When Ti$_{2}$ZnAl [P4/mmm, #123] (slab: large) is calculated with r²SCAN, the r²SCAN adsorption energy difference ΔE_Cl − ΔE_OH is -0.53 eV.